Simulation summary

We ran r2SCAN on a (1 3 1)-oriented surface of zirconium titanium nitride Zr₅TiN₆ (C2/m) and found that its surface energy γ is 1.53 J m-2.